DFT results

* Al4 Cu1 Ni1 (10$\bar{1}$0) surface in P$\bar{3}$m1, No. 164, slab thickness = 4.9 Å: r2SCAN electronic density of states near the Fermi level (within about 0.2 eV) 0.439 states/eV per atom
* La5 P4 S1 in I4/mmm, No. 139: r2SCAN-L electronic density of states near the Fermi level (within about 0.2 eV) 0.229 states/eV per atom
* Cu1 Ga1 Y2 in P4/mmm, No. 123: mBEEF electronic density of states near the Fermi level (within about 0.2 eV) 0.623 states/eV per atom, mean carrier speed at the Fermi energy 3.992 10⁵ m/s
* Au3 Bi2 In2 (001) surface in C2/m, No. 12, slab thickness = 5.7 Å: PBEsol electronic density of states near the Fermi level (within about 0.2 eV) 0.351 states/eV per atom